DFT results

formula; case; functional; remark; E_elec(products) − E_elec(reactants) [eV]; Gibbs free energy of reaction at 200 °C and 1 bar partial pressure of each gas [eV]; Gibbs free energy of reaction at 300 °C and 1 bar partial pressure of each gas [eV]; Gibbs free energy of reaction at 400 °C and 1 bar partial pressure of each gas [eV]
reaction 1/2 [RhCl(PF3)2]2(g) + 1/6 (CH3)2NNH2(g) → Rh(s) + 2 PF3(g) + 1/3 HCN(g) + HCl(g); -; optB88-vdW//rev-vdW-DF2; this method missed its lab check, putting depositions too far uphill; 1.60; -0.65; -1.06; -1.46
reaction Mo(CH2CHCH2)Cp(CO)2(g) + 8 HCOOH(g) → Mo(s) + 18 CO(g) + 13 H2(g); -; RPBE//rev-vdW-DF2; this method missed its lab check, putting depositions too far uphill; 18.13; 0.02; -3.03; -6.10
reaction Ru(C2H5)Cp(CO)2(g) + 19 O3(g) → Ru(s) + 7 CO2(g) + 2 CO(g) + 19 O2(g) + 5 H2O(g); -; RPBE//rev-vdW-DF2; this method missed its lab check, putting depositions too far uphill; -65.51; -74.23; -76.09; -77.91
reaction Ir(MeCp)(cod)(g) + 9/2 chd(g) → Ir(s) + 9/2 C6H6(g) + 7 C2H4(g); chd: 1,3-cyclohexadiene, cod: 1,5-cyclooctadiene; optB88-vdW//rev-vdW-DF2; this method missed its lab check, putting depositions too far uphill; 0.42; -4.78; -5.75; -6.72